Simulation summary

(100)-oriented YAu₃ surface in #59, YAu₃ termination above YAu₃ by DFT-r2SCAN => directionally averaged tensile surface stress 2.2 N/m